Computed values

When tetragonal FeNb4Si in P4/mcc, No. 124 is calculated with r²SCAN (remark: doubtful: it includes the strain energy of another functional's geometry), the formation energy is -0.23 eV/atom.
We ran LAK on orthorhombic Be3PBi in Pmm2, No. 25 (remark: doubtful: it includes the strain energy of another functional's geometry) and found that its formation energy is 0.30 eV/atom.